a P vacancy near the interface of HfO2 on In-terminated InP(001), 4.9 Å into the InP from interface 2, the lower cation-terminated (001) face of InP against HfO2, at a site bonded to 4 In; hybrid DFT (HSE06) (remark: one site in one model; this method missed its lab check); Fermi contact coupling of 115In at the atom carrying the most spin, charge state -2 3568.0 MHz